At the r2SCAN meta-GGA level, H$_{4}$LaSr (P4/mmm, no. 123) shows an average volume per atom of 15.8 A^3/atom. According to at 0 K, r2SCAN+rVV10, AgI (P6$_{3}$mc, no. 186) has a maximum r$_{ij}$^S of 0.62 pm/V, a largest product of refractive index cubed and clamped Pockels coefficient of 6.9 pm/V and a n³r^S/ε in the optimum orientation (ε ∥ applied field) of 1.19 pm/V. According to r2SCAN, of the electrons alone, CuKTe (P6$_{3}$/mmc, no. 194) has a refractive index of 2.553. At the r2SCAN meta-GGA level, OsSc (Pm$\bar{3}$m, no. 221) shows a volumetric mass density of 11.87 g cm⁻³, an E$_{coh}$ per atom of 6.42 eV/atom and a density of states at the Fermi level of 1.13 per eV per atom.